Computed values

* ScSi (space group Cmcm, orthorhombic), Sc-rich by 0.2 at.%: PBEsol + transition-state theory with r²SCAN vibrations (remark: the same calculation in r2SCAN missed its lab check on diffusion in compounds; a lower path may exist) local Arrhenius slope −k$_{B}$ ∂ln D/∂(1/T) at 300 °C for net-transport, non-tracer D of Sc along c 1.88 eV, log10 D_Sc (cm²/s) at 100 °C, ∥ c, net transport, not tracer -29.0, log10 D_Sc (cm²/s) at 300 °C, ∥ c, net transport, not tracer -20.2, log10 D_Sc (cm²/s) at 400 °C, ∥ c, net transport, not tracer -17.7